Computed values

Compound, Space group, System, Method, Remark, Result
wurtzite Si₀.₅Ge₀.₅, P6₃mc, +1% axial strain in the [11̄00] direction, PBE, -, lowest Γ-point phonon frequency excluding acoustic modes (imaginary reported as negative) 69.38 cm-1
RbAu₅, P6/mmm, at the lattice parameters of BaAu₅, MACE-MPA-0 (machine-learned potential), -, lowest Γ-point phonon frequency excluding acoustic modes (imaginary reported as negative) 48.57 cm-1
YGaN₂, P4̄m2, -, SevenNet-l3i5 (machine-learned potential), -, lowest Γ-point phonon frequency excluding acoustic modes (imaginary reported as negative) 158.4 cm-1
hexagonal close-packed Rh, -, -, PBEsol, -, lowest Γ-point phonon frequency excluding acoustic modes (imaginary reported as negative) 159.0 cm-1
ScBN₂, R3̄m, -, PET-OMat-S (machine-learned potential), -, lowest Γ-point phonon frequency excluding acoustic modes (imaginary reported as negative) -506.5 cm-1
InAlSb2, P3m1, +1.5% uniaxial strain along [11-20], PBEsol, -, lowest Γ-point phonon frequency excluding acoustic modes (imaginary reported as negative) 34.77 cm-1
MgTaNbO₆, P4̄2₁m, -2.4% axial strain in the [001] direction, r²SCAN, -, lowest Γ-point phonon frequency excluding acoustic modes (imaginary reported as negative) -58.41 cm-1; one-third of the trace of the high-frequency dielectric tensor 4.998; isotropically averaged refractive index n(λ → ∞) 2.236; birefringence n_∥ − n_⊥ relative to the optic axis 0.091
MoSSe, -, "atomically thin sheet, biaxially strained in plane by +3%", Stillinger-Weber (force field), -, lowest Γ-point phonon frequency excluding acoustic modes (imaginary reported as negative) 131.7 cm-1
YAlPAs, R3m, -, PBE, -, lowest Γ-point phonon frequency excluding acoustic modes (imaginary reported as negative) 40.53 cm-1
ordered Ga₀.₅Al₀.₅P, P3m1, -, PBEsol, -, lowest Γ-point phonon frequency excluding acoustic modes (imaginary reported as negative) 86.40 cm-1
C, Fd-3m, "+2% biaxial strain in the (001) plane, other dimensions held", LDA, -, lowest Γ-point phonon frequency excluding acoustic modes (imaginary reported as negative) 1279 cm-1
PdAg₃, I4/mmm, -, PET-OMat-S (machine-learned potential), -, lowest Γ-point phonon frequency excluding acoustic modes (imaginary reported as negative) 113.8 cm-1
WMoO6, P4mm, at 1.5 GPa, PBE, -, lowest Γ-point phonon frequency excluding acoustic modes (imaginary reported as negative) -329.4 cm-1
CaH₂O₂, -, atomically thin sheet, PET-OMat-S (machine-learned potential), -, lowest Γ-point phonon frequency excluding acoustic modes (imaginary reported as negative) 236.3 cm-1
K₅AgS₃, P6̄2m, -, PET-OMat-S (machine-learned potential), -, lowest Γ-point phonon frequency excluding acoustic modes (imaginary reported as negative) 37.31 cm-1
VIn₃O₆, R3, -, PET-OMat-S (machine-learned potential), -, lowest Γ-point phonon frequency excluding acoustic modes (imaginary reported as negative) 125.0 cm-1
Ca₃SeTe₂, P6̄m2, -, PET-OMat-S (machine-learned potential), -, lowest Γ-point phonon frequency excluding acoustic modes (imaginary reported as negative) 55.35 cm-1
WNbV₂O₈, Cmmm, -, PET-OMat-S (machine-learned potential), doubtful: it relaxed to a cell whose proportions differ from the given one's by over 8%, lowest Γ-point phonon frequency excluding acoustic modes (imaginary reported as negative) 55.30 cm-1
ZrS₂, Fm3̄m, -, SevenNet-l3i5 (machine-learned potential), -, lowest Γ-point phonon frequency excluding acoustic modes (imaginary reported as negative) 186.7 cm-1
GeSi3, P2/m, -, r²SCAN, -, lowest Γ-point phonon frequency excluding acoustic modes (imaginary reported as negative) 88.63 cm-1
rock-salt LaP, -, +1.5% biaxial strain parallel to (001), PET-OMAD-S (machine-learned potential), -, lowest Γ-point phonon frequency excluding acoustic modes (imaginary reported as negative) 124.8 cm-1
TaW, Cmmm, -, PBE, -, lowest Γ-point phonon frequency excluding acoustic modes (imaginary reported as negative) 137.5 cm-1
Mo6IrPt, Pm-3, -, PET-OMat-S (machine-learned potential), -, lowest Γ-point phonon frequency excluding acoustic modes (imaginary reported as negative) 92.98 cm-1
SrAl₂PbO₆, P4/mmm, -, SevenNet-l3i5 (machine-learned potential), -, lowest Γ-point phonon frequency excluding acoustic modes (imaginary reported as negative) -87.24 cm-1
ordered Na₀.₅Li₀.₅S, P6₃/mmc, -, PET-OMat-S (machine-learned potential), -, lowest Γ-point phonon frequency excluding acoustic modes (imaginary reported as negative) 25.51 cm-1
Ni₃MgO₄, Pm3̄n, -, rigid-ion Morse (force field), -, lowest Γ-point phonon frequency excluding acoustic modes (imaginary reported as negative) -282.6 cm-1
PbI₂, -, "atomically thin sheet, biaxially strained in plane by -1%", PBE, -, lowest Γ-point phonon frequency excluding acoustic modes (imaginary reported as negative) 55.05 cm-1
Li₂VNbO₆, R3, -, CHGNet 0.3.0 (machine-learned potential), -, lowest Γ-point phonon frequency excluding acoustic modes (imaginary reported as negative) 151.5 cm-1
In2GaAsSb2, Imm2, -, PET-OMat-S (machine-learned potential), -, lowest Γ-point phonon frequency excluding acoustic modes (imaginary reported as negative) 41.89 cm-1
ordered Sc₀.₅In₀.₅N, R3̄m, -, PBEsol, -, lowest Γ-point phonon frequency excluding acoustic modes (imaginary reported as negative) 133.2 cm-1; one-third of the trace of the high-frequency dielectric tensor 9.094
WS₂, -, "atomically thin sheet, biaxially strained in plane by +0.8%", PBE, -, lowest Γ-point phonon frequency excluding acoustic modes (imaginary reported as negative) 284.9 cm-1
Cd₃In₂O₆, R3m, -, SevenNet-0 (machine-learned potential), -, lowest Γ-point phonon frequency excluding acoustic modes (imaginary reported as negative) 32.79 cm-1